First-principles data

The (11-20) surface of BaLaPd2Sb2 (P-3m1) (9.1 Å film) was studied in MS-PBEl, where its electron work function equals 3.3 eV. A slab model of the (0001) surface of Co2AlGe2 (≈9-Å-thick layer, indices in the ordered crystal's lattice basis) was studied in rVV10, where its electron work function equals 4.8 eV. Within DFT-PBEsol, a (0001) slab of Sc4Pd2Ag (R-3m, No. 166) (d_slab = 7.4 Å) is found to have an electron work function of 2.8 eV. Within BEEF-vdW, a (0 0 1) slab of pyrite-type LiO2 (d_slab = 9.6 Å) is found to have an electron work function of 6.1 eV.